First-principles data

When an O atom (bonded to 3 In and 1 Ga; 2.53 Å from the defect) at an O vacancy holding one H (charge -1; as H on metal; the missing O was bonded to 2 In and 2 Ga; nearest metals Ga at 1.6 Å, In at 2.1 Å, Ga at 2.2 Å, In at 2.8 Å and Zn at 3.4 Å) in a-InGaZnO (In:Ga:Zn = 3:2:1) is calculated with r2SCAN (remark: not checked against measurements; a learned potential made the glass; it may ionize in a larger cell; metals trap two of the electrons, and in HSE06 such forms are almost never as stable as charge +1; without the cell's charged background, about 0.2 eV higher per unit of positive charge; with the core hole its sign may differ), the initial-state contribution to the O 1s binding energy shift from the average over O atoms in the defect-free film is -0.06 eV and the initial-state contribution to the O 1s binding energy shift, referenced to the same atom with no defect present is -0.17 eV.

When HF on TaSi2(10-12) with Si termination and an F precoverage of 19.6 per nm² (slab cell with a surface area of 1.53 nm²) is calculated with optB88-vdW//rev-vdW-DF2 (remark: the same calculation in rev-vdW-DF2 missed its lab check on clean surfaces; the surface itself rearranges; the layer rearranges into a lower form than its reference; the layer has a lower arrangement that the search missed; may include a further rebuilding of the surface; it binds differently on the clean surface), the weakening of adsorption relative to the clean surface (positive if weaker) is -0.38 eV.

When a single Mn atom adsorbed on Ti(0001) is calculated with r²SCAN+rVV10 (remark: this method missed its lab check on metal adatoms; functionals disagree on its spin), the adsorption energy relative to the free atom (negative = bound) is -3.083 eV.

When PF3 adsorbed on Al-terminated Ni2Al3(10-11) is calculated with rev-vdW-DF2 (remark: an adsorbate has partly split; some starts fell apart, so it may be short-lived), the zero-point energy change on adsorption (ΔZPE) is -0.02 eV, the adsorbate net charge from Bader charge analysis is -1.79 e, the ΔΦ upon adsorption (1 adsorbate per 1.21 nm²) is 0.50 eV and the highest harmonic vibrational frequency of the adsorbate is 736 1/cm.

When one F atom captured by the Ti monovacancy in Ti2AlC (P63/mmc, No. 194) (F–Ti coordination number 3, V_Ti rearranged to V_Al + Al_Ti) is calculated with RPBE on rescaled r²SCAN geometries (remark: not checked against measurements; the lone vacancy reconstructs, with one Al atom moved from its own site to a site of Ti), the ZPE-uncorrected E_bind(F_i–vacancy) with attraction taken as positive is 1.77 eV and the F–vacancy binding energy (relative to interstitial F, positive for attraction, with r2SCAN ZPE correction) is 1.76 eV.

When a Cl atom (in ClH2Si; bonded to Si) of the adsorbed product of the step SiH2Cl2 → SiH2Cl* + Cl* on pristine copper (110) substrate (surface concentration Γ = 0.93 nm⁻²) is calculated with r²SCAN on r²SCAN+rVV10 geometries (remark: the product may have lower forms), the Cl Bader charge (ground state) is -0.75 e, the Bader charge on core-ionised Cl, counting the hole's positive charge is -0.08 e and the Bader electron gain ΔN of the adsorbate in response to core ionization (overestimates the transferred charge) is 0.65.

When (Mg, Si)-codoped w-Al0.67Sc0.33N with Mg on 8.33% and Si on 8.33% of cation sites (stress-free, one Al24Sc16Si4Mg4N48 SQS, homogeneous ferroelectric reversal along the path through the layered-hexagonal nonpolar reference) is calculated with r2SCAN (remark: not checked against measurements), the ferroelectric switching barrier is 102.1 meV per formula unit, the E_reversed − E_initial (dopants fixed in place) is 4.7 meV per formula unit and the ½ΔP on switching, c-axis component is 111.1 μC/cm2.

We ran optB88-vdW//rev-vdW-DF2 on the reaction vtms* → Si(CH3)3* + CH2CH* on Al/Cu-terminated θ-CuAl2(101) (vtms: vinyltrimethylsilane, SiC5H12) (remark: the same calculation in rev-vdW-DF2 missed its lab check; the surface itself rearranges) and found that its activation barrier relative to the adsorbed reactant is 1.31 eV and its ETS − E(gas-phase reactant) is 0.33 eV.

When an O atom (bonded to 3 In at 2.07 to 2.11 Å) in a-InGaZnO (In:Ga:Zn = 3:1:1) (undefected host, quenched structure no. 8) is calculated with HSE06 on r²SCAN geometries (remark: such values missed their lab check; a learned potential made the glass), the C_Q (e²qQ/h) of ¹⁷O is 4.65 MHz.

We ran ωB97M-V/SMD//B3LYP-D4 on the third transition state in the aqueous cleavage of the Ge-O bond of Ge(OH)3-OSiH3 (a cluster model of SiGe's oxide) by OH⁻ (6 further explicit waters, etchant at 1 mol/L, associative path; at this point: Ge-O breaks) and found that its WBI of the Ge–O bond to the leaving group is 0.16, its IAO net charge q(Ge) of the central atom is 1.74 e and its IAO-derived partial atomic charge on the O being displaced is -1.05 e.

We ran harmonic transition-state theory on rev-vdW-DF2 on the reaction MoH2Cp2* → MoH2(Cp)* + (Cp)* on Mo(110) (remark: this method missed its lab check on barriers; an adsorbate's ring lies on the surface, and has nearly left its metal; it probably has a faster way to split) and found that its log10 kf(200 °C) in s⁻¹ is 9.9, its log10 kf(300 °C) in s⁻¹ is 10.6 and its log10 kf(400 °C) in s⁻¹ is 11.0.

When substitutional In on the Ti site in amorphous Ti35Al15N50 (site-averaged) is calculated with r2SCAN (remark: a learned potential made the glass), the Bader charge of In is 1.06 e, the In Bader volume is 16.1 Å³, the m_In is 0 μ_B and the nearest-neighbour distance from In is 2.14 Å.

When the reaction CH3CH2I* → CH2CH2I* + H* on Ru(0001) precovered with 2.9 PF3 per nm² (1.02 nm² cell) is calculated with optB88-vdW//rev-vdW-DF2 (remark: the same calculation in rev-vdW-DF2 missed its lab check on clean surfaces' barriers; an adsorbed state may be short-lived), the reverse reaction barrier with respect to separately adsorbed products is 0.95 eV.

We ran HSE06 on an interfacial O-vacancy–OH complex at the Si4O5N2/Si(001) heterojunction (a-Si4O5N2 side of interface 1, d = 0.3 Å) (remark: one site in one model; its depth differs with its charge) and found that its spin-only total magnetic moment of the supercell, charge state -1 is 0.00 μ_B.

When gaseous CoF(iPr-amd) (name: (N,N'-diisopropylacetamidinato)fluorocobalt) is calculated with ωB97M-V//ωB97X-D3(BJ) (remark: not checked against measurements), the vertical EA is 0.32 eV and the electron affinity E(optimized neutral) − E(optimized anion) is 0.74 eV.

We ran r²SCAN+rVV10 on the reaction N-H* + Si2Cl6 → N-Si(SiCl3)Cl2* + HCl (first ligand exchange; SiCl3 = trichlorosilyl) on TiN(111), with a full layer of NH in the places of the next N (in-plane supercell area 0.93 nm²) (remark: not checked against measurements) and found that its adsorption energy of the reactant before it reacts (negative values mean binding) is -0.53 eV, its reaction energy with both reactants and products at infinite separation is 0.58 eV, its ΔE_rxn from the separated reactants to the separated products, at the most favourable site found is -0.69 eV, its energy of the adsorbed products relative to the separated reactants, before desorption is 0.30 eV and its energy needed to release the adsorbed product into the gas phase is 0.28 eV.